Calculations on the band of the rock of CH2 bonded to two C (the lower in wavenumber of 2 such; one mode per cell) at the reacting site after the step O-H* + Ir(MeCp)(chd) → O-Ir(chd)* + MeCpH (chd = 1,3-cyclohexadiene) on α-cristobalite SiO2(101) with a single-silanol density of 4.9 nm⁻² (1.6 nm² cell) with rev-vdW-DF2 (remark: not checked against measurements; the product may have lower forms) yield an infrared intensity (per cell, field normal to the surface) of 0.9 km/mol.